| Compound | Symmetry | Case | Method | Remark | Result |
|---|---|---|---|---|---|
| Mn$_{2}$Ni$_{5}$Si | Pbam, orthorhombic | neutral Ni-on-Mn antisite (Ni$_{Mn}$), 32-atom cell | DFT-HSE06 | - | density of states within about 0.4 eV of the Fermi level 0.230 states/eV per atom; spin polarisation near the Fermi level 4.32 %; net spin moment of the cell 40.06 μB; largest spin moment on one atom 3.925 μB |
| Sc$_{8}$C$_{4}$N | R$\bar{3}$m, rhombohedral | Si replacing C (Si$_{C}$) (site 2 of 2), 6.25% Si | DFT-r2SCAN | doubtful: the average over energy may be far from the value at the Fermi level itself, and can even change the other way | density of states within about 0.4 eV of the Fermi level 0.522 states/eV per atom |
| Co$_{3}$Ga$_{2}$Ge | Cmmm, orthorhombic | - | optPBE-vdW | - | density of states within about 0.4 eV of the Fermi level 0.572 states/eV per atom; spin polarisation near the Fermi level 17.27 %; largest spin moment on one atom 0.525 μB |
| PdAu4Ag5 | P4/mmm | - | OFR2 | - | density of states within about 0.4 eV of the Fermi level 0.332 states/eV per atom |
| Nb$_{2}$V$_{3}$Al | R$\bar{3}$m, rhombohedral | - | DFT-r2SCAN | - | density of states within about 0.4 eV of the Fermi level 1.047 states/eV per atom |
| Ta$_{4}$AlGe | I422, tetragonal | - | r2SCAN+SOC | - | density of states within about 0.4 eV of the Fermi level 0.543 states/eV per atom |
| Cs$_{2}$HgF$_{6}$ | Fm$\bar{3}$m, cubic | neutral Cs self-interstitial (Cs$_{i}$), 36-atom cell | DFT-PBEsol | - | density of states within about 0.4 eV of the Fermi level 0.552 states/eV per atom |
| Ti$_{4}$SiGeW$_{2}$C$_{8}$ | Cm, monoclinic | - | DFT-r2SCAN | - | density of states within about 0.4 eV of the Fermi level 0.290 states/eV per atom; energy of mixing from Ti2SiWC4 and Ti2GeWC4 in the P3m1 structure -1.609 meV/atom |
| MgZrRh | P4/nmm, tetragonal | Ag replacing Mg (Ag$_{Mg}$), 1 in 18 | DFT-r2SCAN | - | density of states within about 0.4 eV of the Fermi level 0.593 states/eV per atom |
| BaAuGa | P2$_{1}$3, cubic | neutral missing Ba atom (V$_{Ba}$), 24-atom cell | DFT-r2SCAN | - | density of states within about 0.4 eV of the Fermi level 0.473 states/eV per atom |
| Ca$_{2}$Cu$_{3}$O$_{5}$ | Cmmm, orthorhombic | - | MS-PBEl | - | density of states within about 0.4 eV of the Fermi level 0.252 states/eV per atom |
| HfTi7N8 | C2/m | O substituting for N (site 2 of 4), 6.25% O | DFT-r2SCAN | - | density of states within about 0.4 eV of the Fermi level 0.406 states/eV per atom |
| Ni$_{9}$Hf$_{4}$Ti$_{5}$ | P31m, trigonal | - | WC | - | density of states within about 0.4 eV of the Fermi level 0.968 states/eV per atom; spin polarisation near the Fermi level 8.28 %; largest spin moment on one atom 0.328 μB |
| Sc$_{3}$ZnGa$_{2}$ | P4/mmm, tetragonal | - | DFT-HSE06 | - | density of states within about 0.4 eV of the Fermi level 0.396 states/eV per atom |
| HfNiZn11 | P-1 | neutral Zn vacancy (next to 2 Ni and 8 Zn), 26-atom cell | vdW-DF2 | - | density of states within about 0.4 eV of the Fermi level 0.370 states/eV per atom |
| Hf$_{8}$Zr$_{2}$C$_{7}$N | Cc, monoclinic | far pair | DFT-PBEsol | - | density of states within about 0.4 eV of the Fermi level 0.298 states/eV per atom |
| TiV$_{3}$Mo$_{4}$Pd$_{4}$ | I4mm, tetragonal | - | DFT-HSE06 | - | density of states within about 0.4 eV of the Fermi level 0.490 states/eV per atom; energy of mixing from VMoPd and TiMoPd in the P4/nmm structure -10.38 meV/atom |
| Ca3La6BC2Sn3 | C2/m | - | DFT-r2SCAN | - | density of states within about 0.4 eV of the Fermi level 0.435 states/eV per atom; energy of mixing from CaLa2CSn and CaLa2BSn in the P4/mmm structure 9.031 meV/atom |
| Ta$_{3}$Au$_{2}$ | I4/mmm, tetragonal | - | DFT (LDA) | - | density of states within about 0.4 eV of the Fermi level 0.608 states/eV per atom |
| Ti$_{2}$Mo | I4/mmm, tetragonal | Zr replacing Ti (Zr$_{Ti}$), 1 in 18 | DFT-r2SCAN | - | density of states within about 0.4 eV of the Fermi level 1.349 states/eV per atom |
| ScAg$_{2}$Sb | P4/mmm, tetragonal | - | DFT-r2SCAN | - | density of states within about 0.4 eV of the Fermi level 0.279 states/eV per atom |
| La$_{2}$Zn$_{4}$InGa$_{3}$ | P$\bar{4}$m2, tetragonal | neutral Zn self-interstitial (Zn$_{i}$), 30-atom cell | HSEsol | - | density of states within about 0.4 eV of the Fermi level 0.214 states/eV per atom |
| cubic perovskite BaRuO3 | Pm-3m | - | DFT-r2SCAN | - | density of states within about 0.4 eV of the Fermi level 0.291 states/eV per atom; spin polarisation near the Fermi level -42.70 %; largest spin moment on one atom 1.637 μB |
| ZrSnPt$_{3}$Se$_{10}$ | P3m1, trigonal | Bi replacing Se (Bi$_{Se}$) (site 7 of 10), 1 in 30 | vdW-DF2 | - | density of states within about 0.4 eV of the Fermi level 0.289 states/eV per atom |